Compound, Case, Method, Result
gas-phase formation of BBr(CH₃)₂ and CH₄ from B(CH₃)₃ and HBr by protonolysis, -, ωB97X-D3(BJ), B-Br distance (new bond in the first product) 1.94 Å; B-Br Mayer bond order (new bond in the first product) 1.27; Hirshfeld charge on the B in the first product 0.18 e; H-C distance (new bond in the second product) 1.10 Å; H-C Mayer bond order (new bond in the second product) 1.00
transition state for the gas-phase protolysis reaction BBr₂OCH₃ + CH₃OH → BBr(OCH₃)₂ + HBr, singlet path, ωB97X-D3(BJ), B-Br distance (breaking bond) 2.62 Å; B-Br Mayer bond order (breaking bond) 0.43; H-O distance (breaking bond) 1.09 Å; H-O Mayer bond order (breaking bond) 0.59; B-O distance (forming bond) 1.49 Å; B-O Mayer bond order (forming bond) 0.93